With GGA-PBE, we obtain for Ti₂VW₃N₆ in Imm2, #44 an energy of mixing from VWN2 and TiWN2 in the Imm2 structure of -5.138 meV/atom.